Task: estimate the r2SCAN+rVV10 result for Ca3SbAs (Pmmn, #59).
Answer: hole mass along the b-axis 0.22 m0, hole effective mass along [001] 1.7 m0 and hole effective mass along a 1.9 m0

Task: estimate the DFT (r2SCAN) result for Sn2In2Ba3 (Immm, #71).
Answer: imaginary part of the interband dielectric function at 0.5 eV 4.8, imaginary part of the interband dielectric function at 0.75 eV 8.6, imaginary part of the interband dielectric function at 1 eV 12, imaginary part of the interband dielectric function at 1.25 eV 13, imaginary part of the interband dielectric function at 1.5 eV 13 and imaginary part of the interband dielectric function at 2 eV 17

Task: estimate the DFT (r2SCAN) result for In6YSr (P4/mmm, #123).
Answer: imaginary part of the interband dielectric function at 3 eV 7.6 and imaginary part of the interband dielectric function at 5 eV 5.2

Q: What does r2SCAN+U give for CrYF5 (P2_1/c, #14)?
A: The ΔE to next VB (same spin) is 0.00 eV.

Task: estimate the r2SCAN+rVV10 result for C9H18N4O2 (P-1).
Answer: distance between the nearest hydrogen and nitrogen atoms 1.01 Å, distance between the nearest carbon and hydrogen atoms 1.09 Å and distance between the nearest carbon and oxygen atoms 1.23 Å

Q: What does DFT (r2SCAN) give for Au5Pd7 (C2/m, #12)?
A: The 4d-projected electron count per Pd site in the occupied bands is 9.4, the EF-referenced center of mass of the occupied Pd 4d partial DOS is -2.04 eV, the 5d-projected electron count per Au site in the occupied bands is 9.7 and the EF-referenced center of mass of the occupied Au 5d partial DOS is -3.89 eV.

Q: What does hybrid DFT (HSE06) give for V3SrK2F12 (C2/m, #12)?
A: The size of the largest magnetic moment inside any vanadium atomic sphere is 2.18 μ_B.

Q: What does DFT (r2SCAN) give for titanium monoselenide (Pnma, #62)?
A: The incompressibility is 108 GPa.